Calculated properties

r²SCAN run on a-GaZnO (Ga:Zn = 1:5), O atom (bonded to 1 Ga and 2 Zn; 2.79 Å from the defect) at an O vacancy (charge 0; the missing O was bonded to 4 Zn; nearest metals Zn at 1.5 Å, Zn at 1.8 Å, Zn at 1.9 Å, Zn at 2.5 Å and Zn at 3.3 Å) (remark: such values missed their lab check; a learned potential made the glass) finished: C_Q (e²qQ/h) of ¹⁷O = 5.63 MHz, quadrupole asymmetry parameter η = 0.27
HSE06 band edges on the r2SCAN+rVV10 line-up run on short-circuited metal-insulator-metal stack (metal: Mo(110), insulator: wurtzite Al0.67Sc0.33N(0001)), 8 cation planes thick, ordered alloy with zigzag chains of the rarer cation, bcc Mo strained to fit the film, abrupt single-domain model, with 1/3 H added for each outermost cation at its top interface, polarized toward the top interface (remark: this method missed its lab check) finished: electron Schottky barrier height with polarization pointing away from the interface = 1.43 eV, n-type Schottky barrier with polarisation pointing towards the interface = 1.73 eV, hole barrier height for polarization directed away from the interface = 2.84 eV, hole Schottky barrier height with polarization pointing toward the interface = 2.54 eV
r2SCAN+rVV10//rev-vdW-DF2 run on Rh(CH2CHCH2)(CO)* → Rh(CH2CHCH2)* + CO* over RhSi(011) in the MnP structure type (b < a < c), Si-terminated, carrying 15.2 Si/nm², 1.58 nm² cell (remark: the same calculation in rev-vdW-DF2 missed its lab check on clean surfaces' barriers; the surface itself rearranges) finished: activation barrier relative to the adsorbed reactant = 0.42 eV, reverse barrier referenced to the products adsorbed separately = 0.59 eV
r2SCAN with HSE06 band edges run on hexagonal La2O3, indium at the lanthanum position, in the growth that favours it most, with chemical potentials relative to the elements of -3.14 eV for In and -7.53 eV for La (remark: not checked against measurements) finished: formation energy at the VBM for charge state +2 = -1.01 eV, formation energy at the VBM for charge state 0 = 1.14 eV, formation energy at the VBM for charge state -1 = 4.74 eV, formation energy at the VBM for charge state -2 = 8.26 eV, formation energy with the Fermi level at midgap = 1.14 eV
r²SCAN run on a regular O atom near the interface of SiO2 on Si0.5Ge0.5(001) strained to Si, 0.1 Å into the Si0.5Ge0.5 from interface 2, total charge +1, reaction: H in a bond of the channel → H on the interface's O (remark: one path at one site in one model; more than one step, with one saddle converged; not checked against measurements) finished: forward reaction barrier = 1.61 eV, activation energy of the reverse reaction = 1.51 eV
G0W0@ωB97X-D3(BJ)//ωB97X-D3(BJ) run on gaseous ZrF4(OH2), name: aquatetrafluorozirconium (remark: not checked against measurements) finished: binding energy of the occupied level numbered 7 from the HOMO, degenerate sets counted once = 21.2 eV, binding energy of the occupied level numbered 8 from the HOMO, degenerate sets counted once = 34.6 eV, binding energy of the occupied level numbered 9 from the HOMO, degenerate sets counted once = 35.0 eV, binding energy of the occupied level numbered 10 from the HOMO, degenerate sets counted once = 36.0 eV, binding energy of the occupied level numbered 11 from the HOMO, degenerate sets counted once = 40.2 eV
r2SCAN with semicore states run on amorphous indium gallium zinc oxide with an atomic ratio of In:Ga:Zn = 3:2:1, Ga atom (bonded to 4 O at 1.81 to 1.86 Å), defect-free, quenched sample 3 (remark: such values missed their lab check; a learned potential made the glass) finished: gallium-71 quadrupolar coupling C_Q = -13.6 MHz
RPBE run on DB_As (back bonds to two Ga and one In) near the interface of Al2O3 with (110)-oriented In0.5Ga0.5As, 1.1 Å into the In0.5Ga0.5As from interface 2, the lower (110) face of In0.5Ga0.5As against Al2O3, total charge 0, reaction: As-H → bare As + H in a nearby bond (remark: one path at one site in one model; not checked against measurements) finished: forward reaction barrier = 0.76 eV
r2SCAN with HSE06 band edges run on InAlP2 (P-4m2), molybdenum at the indium position, in the growth that favours it most, with chemical potentials relative to the elements of -1.16 eV for Mo and -0.5 eV for In (remark: an unsure finite-size correction; not checked against measurements) finished: formation energy at the VBM for charge state -3 = 10.21 eV
rev-vdW-DF2 run on PtSSe (S/Pt/Se, bottom to top) atop monolayer ZrS2, AbC BaC stacking, sites lettered from the bottom, anions in capitals, strained to a common lattice (remark: not checked against measurements; sensitive to the choice of valence shells) finished: ΔE vs. AbC AcB stacking = 8.42 meV per unit cell, vertical separation between the closest atomic planes of neighboring layers = 2.903 angstrom
HSE run on ferroelectric orthorhombic HfO2, complex of zirconium at the hafnium position and carbon at the oxygen position, charge -1, spin 1/2, on the O site with 4 Hf at a mean 2.18 Å, about C1 symmetry, nucleus: O with 3 Hf at 2.08 to 2.12 Å, 4.26 Å from the atom with the most spin (remark: this charge is never the stable one; the electron may be partly the host's own) finished: ¹⁷O principal hyperfine coupling constant (smallest in magnitude) = -7.20 MHz, oxygen-17 hyperfine interaction tensor eigenvalue with the middle absolute value = -7.23 MHz, ¹⁷O HFC principal value Aii (greatest in magnitude) = -15.6 MHz, core contribution to the ¹⁷O Fermi contact term = 2.17 MHz
r²SCAN run on Sc at the Σ3 (110) twist grain boundary in bcc Mo, most stable site, one solute atom per 0.84 nm² finished: smallest Sc-Mo spacing around the Sc solute = 2.78 angstrom, net Bader charge of the Sc solute = 1.37 e, site volume of the Sc solute from Voronoi tessellation = 16.8 Å3